DFT results

Calculations on an added nitrogen atom in amorphous Ru72B28 (ensemble average over cells, tunneling effects ignored) with RPBE + harmonic transition-state theory on rescaled r2SCAN geometries and vibrations (remark: not checked against measurements; a most stable site has a host atom moved to another place, and a lower one may have been missed; an unconverged hop may be higher; for H in metallic glasses such barriers are mostly above the measured ones; a learned potential made the glass; may be off by several orders of magnitude) yield a decadic logarithm of the 25 °C diffusion constant in m²/s of -32.1, a decadic logarithm of the 100 °C diffusion constant in m²/s of -27.0 and a decadic logarithm of the 400 °C diffusion constant in m²/s of -17.9. Calculations on interstitial C diffusion in pentatitanium trisilicide (Ti5Si3) (P63/mcm, #193) (along [001], the fastest diffusion direction) with r2SCAN+rVV10 + harmonic transition-state theory on rescaled r2SCAN geometries and vibrations (remark: not checked against measurements; a lower path may have been missed) yield a common logarithm of the diffusion constant in m² s⁻¹ at 100 °C of -54.3, a common logarithm of the diffusion constant in m² s⁻¹ at 400 °C of -32.8, a common logarithm of the diffusion constant in m² s⁻¹ at 800 °C of -22.9, an effective activation energy of diffusivity, −kB d(ln D)/d(1/T), at 400 °C of 3.56 eV and a log₁₀[D₀/(m² s⁻¹)] at 400 °C of -6.1. With r2SCAN+rVV10 + harmonic transition-state theory on rescaled r2SCAN geometries and vibrations, we obtain for N migration by the interstitial mechanism in RuTi (Pm-3m) (remark: not checked against measurements) a common logarithm of the diffusion constant in m² s⁻¹ at 100 °C of -33.9, a common logarithm of the diffusion constant in m² s⁻¹ at 400 °C of -21.7, a common logarithm of the diffusion constant in m² s⁻¹ at 800 °C of -16.0, an effective activation energy of diffusivity, −kB d(ln D)/d(1/T), at 400 °C of 2.03 eV and a log₁₀[D₀/(m² s⁻¹)] at 400 °C of -6.5. With r2SCAN+rVV10 + harmonic transition-state theory on rescaled r2SCAN geometries and vibrations, we obtain for interstitial P diffusion in zirconium disilicide (ZrSi2) (Cmcm, #63) (P sitting on an Si site, Si displaced, lowest-diffusivity direction, parallel to [010]) (remark: not checked against measurements; one saddle of the network is mostly a move of host atoms, with an assumed prefactor; a lower path may have been missed; most of the impurity would be trapped at vacancies, so a measured diffusivity would be lower) a common logarithm of the diffusion constant in m² s⁻¹ at 100 °C of -43.5, a common logarithm of the diffusion constant in m² s⁻¹ at 400 °C of -27.2, a common logarithm of the diffusion constant in m² s⁻¹ at 800 °C of -19.6, an effective activation energy of diffusivity, −kB d(ln D)/d(1/T), at 400 °C of 2.71 eV and a log₁₀[D₀/(m² s⁻¹)] at 400 °C of -6.9. Calculations on interstitial Ar diffusion in titanium disilicide (TiSi2) (Cmcm, #63) (argon substitutes for and ejects a lattice silicon atom during migration, along [001], where diffusion is fastest) with PBEsol + harmonic transition-state theory on rescaled r2SCAN geometries and vibrations (remark: not checked against measurements; the lowest interstitial has a host atom off its site, which may take a high barrier to reach; the small cell strains the interstitial, raising its energy; the small cell strains the saddle, raising its energy; the barrier within one plane is at rougher settings; one saddle of the network is mostly a move of host atoms, with an assumed prefactor; one hop wasn't confirmed by a DFT saddle, so a barrier may be higher; a lower path may have been missed; most of the impurity would be trapped at vacancies, so a measured diffusivity would be lower; reaching this path from the most stable site may cost more) yield a common logarithm of the diffusion constant in m² s⁻¹ at 100 °C of -20.0, a common logarithm of the diffusion constant in m² s⁻¹ at 400 °C of -14.1, a common logarithm of the diffusion constant in m² s⁻¹ at 800 °C of -11.4, an effective activation energy of diffusivity, −kB d(ln D)/d(1/T), at 400 °C of 0.97 eV and a log₁₀[D₀/(m² s⁻¹)] at 400 °C of -6.9. Calculations on interstitial Br diffusion in rhodium monosilicide (RhSi) (Pnma, #62) (in its stable configuration Br displaces Si and occupies its site, along [010], where diffusion is fastest) with PBEsol + harmonic transition-state theory on rescaled r2SCAN geometries and vibrations (remark: not checked against measurements; the lowest interstitial has a host atom off its site, which may take a high barrier to reach; the small cell strains the interstitial, raising its energy; the small cell strains the saddle, raising its energy; a lower path may have been missed; most of the impurity would be trapped at vacancies, so a measured diffusivity would be lower) yield a common logarithm of the diffusion constant in m² s⁻¹ at 100 °C of -31.8, a common logarithm of the diffusion constant in m² s⁻¹ at 400 °C of -20.8, a common logarithm of the diffusion constant in m² s⁻¹ at 800 °C of -15.7, an effective activation energy of diffusivity, −kB d(ln D)/d(1/T), at 400 °C of 1.84 eV and a log₁₀[D₀/(m² s⁻¹)] at 400 °C of -7.0. Calculations on interstitial P diffusion in cobalt metal (Co) (P63/mmc, #194) (FM, slowest principal direction, parallel to [001]) with RPBE + harmonic transition-state theory (remark: not checked against measurements; most of the impurity would be trapped at vacancies, so a measured diffusivity would be lower) yield a common logarithm of the diffusion constant in m² s⁻¹ at 100 °C of -16.2, a common logarithm of the diffusion constant in m² s⁻¹ at 400 °C of -12.0, a common logarithm of the diffusion constant in m² s⁻¹ at 800 °C of -10.0, an effective activation energy of diffusivity, −kB d(ln D)/d(1/T), at 400 °C of 0.71 eV and a log₁₀[D₀/(m² s⁻¹)] at 400 °C of -6.6. Calculations on Cl migration by the interstitial mechanism in WC (P-6m2) (at rest Cl takes a site of C and pushes that atom out, in the fastest direction, nearly isotropic) with r2SCAN+rVV10 + harmonic transition-state theory on rescaled r2SCAN geometries and vibrations (remark: not checked against measurements; the small cell strains the interstitial, raising its energy; the small cell strains the saddle, raising its energy; a lower path may have been missed; most of the impurity would be trapped at vacancies, so a measured diffusivity would be lower) yield a common logarithm of the diffusion constant in m² s⁻¹ at 100 °C of -72.9, a common logarithm of the diffusion constant in m² s⁻¹ at 400 °C of -43.4, a common logarithm of the diffusion constant in m² s⁻¹ at 800 °C of -29.7, an effective activation energy of diffusivity, −kB d(ln D)/d(1/T), at 400 °C of 4.90 eV and a log₁₀[D₀/(m² s⁻¹)] at 400 °C of -6.7. Calculations on N migration by the interstitial mechanism in Mo2C (Pbcn) (at rest N takes a site of C and pushes that atom out, in the fastest direction, along [001]) with r2SCAN + harmonic transition-state theory (remark: not checked against measurements; the lowest interstitial has a host atom off its site, which may take a high barrier to reach; in the undisturbed crystal it would dissolve less, bind to vacancies more strongly and perhaps move faster; one saddle of the network is mostly a move of host atoms, with an assumed prefactor; most of the impurity would be trapped at vacancies, so a measured diffusivity would be lower; reaching this path from the most stable site may cost more) yield a common logarithm of the diffusion constant in m² s⁻¹ at 100 °C of -26.9, a common logarithm of the diffusion constant in m² s⁻¹ at 400 °C of -17.8, a common logarithm of the diffusion constant in m² s⁻¹ at 800 °C of -13.6, an effective activation energy of diffusivity, −kB d(ln D)/d(1/T), at 400 °C of 1.51 eV and a log₁₀[D₀/(m² s⁻¹)] at 400 °C of -6.5. With RPBE + harmonic transition-state theory on rescaled r2SCAN geometries and vibrations, we obtain for an extra F atom in amorphous Cu50Ta50 (mean over cells, no tunneling) (remark: not checked against measurements; for H in metallic glasses such barriers are mostly above the measured ones; a learned potential made the glass; may be off by several orders of magnitude) a decadic logarithm of the 25 °C diffusion constant in m²/s of -29.5, a decadic logarithm of the 100 °C diffusion constant in m²/s of -24.9 and a decadic logarithm of the 400 °C diffusion constant in m²/s of -16.8. With PBEsol + harmonic transition-state theory on rescaled r2SCAN geometries and vibrations, we obtain for interstitial Br diffusion in cobalt monoaluminide (CoAl) (Pm-3m, #221) (remark: not checked against measurements; run without spin, though r2SCAN would give the crystal moments; the small cell strains the interstitial, raising its energy; the small cell strains the saddle, raising its energy; most of the impurity would be trapped at vacancies, so a measured diffusivity would be lower) a common logarithm of the diffusion constant in m² s⁻¹ at 100 °C of -13.7, a common logarithm of the diffusion constant in m² s⁻¹ at 400 °C of -10.8, a common logarithm of the diffusion constant in m² s⁻¹ at 800 °C of -9.4, an effective activation energy of diffusivity, −kB d(ln D)/d(1/T), at 400 °C of 0.49 eV and a log₁₀[D₀/(m² s⁻¹)] at 400 °C of -7.1. With r2SCAN + harmonic transition-state theory, we obtain for interstitial He diffusion in dititanium nitride (Ti2N) (P42/mnm, #136) (in the (001) plane, where transport is slowest) (remark: not checked against measurements; in at least one functional the barrier is too small to resolve; rough, as the barrier is comparable to kT) a common logarithm of the diffusion constant in m² s⁻¹ at 100 °C of -14.4, a common logarithm of the diffusion constant in m² s⁻¹ at 400 °C of -11.2, a common logarithm of the diffusion constant in m² s⁻¹ at 800 °C of -9.8, an effective activation energy of diffusivity, −kB d(ln D)/d(1/T), at 400 °C of 0.53 eV and a log₁₀[D₀/(m² s⁻¹)] at 400 °C of -7.3. With RPBE + harmonic transition-state theory on rescaled r2SCAN geometries and vibrations, we obtain for interstitial Br diffusion in titanium monosilicide (TiSi) (Pnma, #62) (Br sitting on an Si site, Si displaced, lowest-diffusivity direction, parallel to [001]) (remark: not checked against measurements; the lowest interstitial has a host atom off its site, which may take a high barrier to reach; in the undisturbed crystal it would dissolve less, bind to vacancies more strongly and perhaps move faster; the small cell strains the interstitial, raising its energy; the small cell strains the saddle, raising its energy; one saddle of the network is mostly a move of host atoms, with an assumed prefactor; most of the impurity would be trapped at vacancies, so a measured diffusivity would be lower; reaching this path from the most stable site may cost more) a common logarithm of the diffusion constant in m² s⁻¹ at 100 °C of -28.5, a common logarithm of the diffusion constant in m² s⁻¹ at 400 °C of -18.9, a common logarithm of the diffusion constant in m² s⁻¹ at 800 °C of -14.5, an effective activation energy of diffusivity, −kB d(ln D)/d(1/T), at 400 °C of 1.58 eV and a log₁₀[D₀/(m² s⁻¹)] at 400 °C of -7.1. With r2SCAN+rVV10 + harmonic transition-state theory on rescaled r2SCAN geometries and vibrations, we obtain for interstitial Ar diffusion in dinickel silicide (Ni2Si) (Pnma, #62) (in its stable configuration Ar displaces Si and occupies its site, along [010], where diffusion is fastest) (remark: not checked against measurements; the whole cell distorts with the interstitial, so it may depend much on the cell's size; the small cell strains the interstitial, raising its energy; the small cell strains the saddle, raising its energy; one hop wasn't confirmed by a DFT saddle, so a barrier may be higher; a lower path may have been missed; most of the impurity would be trapped at vacancies, so a measured diffusivity would be lower; reaching this path from the most stable site may cost more) a common logarithm of the diffusion constant in m² s⁻¹ at 100 °C of -18.4, a common logarithm of the diffusion constant in m² s⁻¹ at 400 °C of -13.4, a common logarithm of the diffusion constant in m² s⁻¹ at 800 °C of -11.1, an effective activation energy of diffusivity, −kB d(ln D)/d(1/T), at 400 °C of 0.82 eV and a log₁₀[D₀/(m² s⁻¹)] at 400 °C of -7.3. Calculations on interstitial B diffusion in Nb4N3 (I4/mmm, #139) (kick-out of N by B, fastest direction, within the (001) plane) with r2SCAN + harmonic transition-state theory (remark: not checked against measurements; a lower path may have been missed) yield a common logarithm of the diffusion constant in m² s⁻¹ at 100 °C of -64.8, a common logarithm of the diffusion constant in m² s⁻¹ at 400 °C of -38.2, a common logarithm of the diffusion constant in m² s⁻¹ at 800 °C of -25.9, an effective activation energy of diffusivity, −kB d(ln D)/d(1/T), at 400 °C of 4.42 eV and a log₁₀[D₀/(m² s⁻¹)] at 400 °C of -5.1. Calculations on interstitial O diffusion in tungsten semicarbide (W2C) (P-31m, #162) ([001] direction, where diffusivity is lowest) with PBEsol + harmonic transition-state theory on rescaled r2SCAN geometries and vibrations (remark: not checked against measurements; most of the impurity would be trapped at vacancies, so a measured diffusivity would be lower) yield a common logarithm of the diffusion constant in m² s⁻¹ at 100 °C of -32.4, a common logarithm of the diffusion constant in m² s⁻¹ at 400 °C of -20.9, a common logarithm of the diffusion constant in m² s⁻¹ at 800 °C of -15.6, an effective activation energy of diffusivity, −kB d(ln D)/d(1/T), at 400 °C of 1.91 eV and a log₁₀[D₀/(m² s⁻¹)] at 400 °C of -6.6.